Simulation summary

Within PBE, ZnPbHg2S2Te2 (space group P3m1) (1 + 1 superlattice) is found to have a ΔHf of -0.23 eV atom⁻¹.

A sheet of ordered In₀.₅Ga₀.₅S₀.₅Se₀.₅ (bilayer, 180° twist, S on top of Se) was studied in r2SCAN+D3(BJ), where its computed band gap equals 1.74 eV.

Within r2SCAN+D3(BJ), NaCuIn₂I₈ (space group P3m1) ((1,1) superlattice) is found to have a N(E) within ~0.4 eV of EF of 0.722 states/eV per atom and a largest local magnetic moment (spin contribution) of 0.000 Bohr magnetons.

Within MACE-MPA-0 (machine-learned potential), MgFeS₂O₈ (space group C2/m) ((1,1) superlattice) is found to have a VRH shear modulus G of 37.28 GPa, a Hill Young's modulus EH of 93.57 GPa, an ω_max(Γ) of the simulation cell of 1162 1/cm, a νH of 0.255, a longitudinal wave speed cL in a polycrystal of 6.024 km/s and a polycrystalline transverse sound velocity of 3.455 km/s.